Calculated properties

At the ωB97M-V/C-PCM//B3LYP-D4 level, Ge-O bond breaking by HF(aq) in GeO2 modeled as a Ge(OH)2F-OGe(OH)3 cluster (3 additional explicit water molecules, 1 M etchant, associative mechanism) (remark: this method missed its lab check) shows a ΔG(INT4) vs. separated reactants (adduct, 25 °C) of 19.4 kJ mol⁻¹, a free-energy difference at 25 °C (fifth intermediate, an adduct, minus separated reactants) of 17.5 kJ mol⁻¹, a Gibbs free energy of TS6 (Ge-O bond cleavage) relative to the separated reactants at 25 °C of 18.5 kJ mol⁻¹ and a G(product complex) − G(separated reactants) at 25 °C of 7.5 kJ mol⁻¹.

According to ωB97M-V/SMD//B3LYP-D4, Si–N bond cleavage in SiH(NH2)2–NHSiH3 (cluster model of H-rich nitride or polysilazane) by HF in aqueous solution (3 additional explicit water molecules, 1 M etchant, associative mechanism) (remark: this method missed its lab check) has a ΔG(INT4) vs. separated reactants (adduct, 25 °C) of -25.1 kJ mol⁻¹, a Gibbs energy of the fifth transition state relative to the separated reactants (Si-N breaks and H transfer, 25 °C) of -13.7 kJ/mol and a G(product complex) − G(separated reactants) at 25 °C of -95.3 kJ mol⁻¹.

According to DLPNO-CCSD(T)/CBS//B3LYP-D4 plus ωB97M-V/SMD solvation, the SiH2(NH2)–NHSiH3 + HF/H3O⁺ reaction in water (Si–N cleavage, cluster model of H-rich nitride or polysilazane) (associative mechanism, 3 additional explicit waters, preformed etchant complex at 1 mol/L) (remark: this method missed its lab check) has a ΔG(INT4) vs. separated reactants (adduct, 25 °C) of -85.2 kJ mol⁻¹ and a G(product complex) − G(separated reactants) at 25 °C of -117.9 kJ mol⁻¹.

At the r2SCAN-D4/SMD//B3LYP-D4 level, the aqueous cleavage of the Si-N bond of SiF3-N(SiH3)2 (a cluster model of silicon nitride) by H2SO4 (3 further explicit waters, etchant at 1 mol/L, its parts already together, associative path) (remark: this method missed its lab check) shows a ΔG(INT4) vs. separated reactants (adduct, 25 °C) of 23.9 kJ mol⁻¹, a Gibbs energy at 25 °C of the fifth transition state, in which the silicon–nitrogen bond breaks, measured from the separate reactants of 32.1 kJ mol⁻¹ and a G(product complex) − G(separated reactants) at 25 °C of -9.1 kJ mol⁻¹.

At the ωB97M-V/C-PCM//B3LYP-D4 level, the cleavage of the Si–O bond by H3PO4 in water for the SiF3-OGe(OH)3 cluster model of oxidized SiGe (3 additional explicit water molecules, 1 M etchant, associative mechanism) (remark: this method missed its lab check) shows a ΔG(INT4) vs. separated reactants (adduct, 25 °C) of 25.6 kJ mol⁻¹, a Gibbs energy at 25 °C of the fifth transition state, in which the silicon–oxygen bond breaks, measured from the separate reactants of 42.5 kJ mol⁻¹ and a G(product complex) − G(separated reactants) at 25 °C of 36.4 kJ mol⁻¹.

At the r2SCAN-D4/SMD//B3LYP-D4 level, the aqueous cleavage of the Si-N bond of Si(OSiH3)(NH2)2-NHSiH3 (a cluster model of silicon oxynitride) by HF with H3O⁺ (3 further explicit waters, etchant at 1 mol/L, its parts already together, associative path) (remark: this method missed its lab check) shows a ΔG(INT4) vs. separated reactants (adduct, 25 °C) of -80.8 kJ mol⁻¹, a ΔG‡ of TS5 measured from the separated reactants (2 H transfers, 25 °C) of -83.7 kJ mol⁻¹, a free-energy difference at 25 °C (fifth intermediate, an adduct, minus separated reactants) of -126.9 kJ mol⁻¹, a Gibbs free energy of TS6 (Si-N bond cleavage) relative to the separated reactants at 25 °C of -107.5 kJ mol⁻¹ and a G(product complex) − G(separated reactants) at 25 °C of -133.3 kJ mol⁻¹.

At the PBE0-D3(BJ)/SMD//B3LYP-D4 level, the bond-cleaving attack of water, assisted by ethylenediamine (en), on the Si–N bond of the Si3N4 cluster model SiF3-NHSiH3 in the aqueous phase (3 additional explicit water molecules, 1 M etchant, associative mechanism) (remark: this method missed its lab check) shows a ΔG(INT4) vs. separated reactants (adduct, 25 °C) of -17.5 kJ mol⁻¹ and a G(product complex) − G(separated reactants) at 25 °C of -70.2 kJ mol⁻¹.

At the ωB97M-V/SMD//B3LYP-D4 level, the aqueous oxidation of the Ge-Si bond of GeH(OH)2-SiH3 (a cluster model of SiGe) by H2O2 (3 further explicit waters, etchant at 1 mol/L, multistep oxidation) (remark: this method missed its lab check) shows a Gibbs energy of the fourth intermediate relative to the separated reactants (with the bond broken and nothing in its place, 25 °C) of 15.0 kJ/mol, a Gibbs energy of the fifth transition state relative to the separated reactants (Ge-O forms, O-O breaks and 3 H transfers, 25 °C) of 77.3 kJ/mol and a G(product complex) − G(separated reactants) at 25 °C of -437.7 kJ mol⁻¹.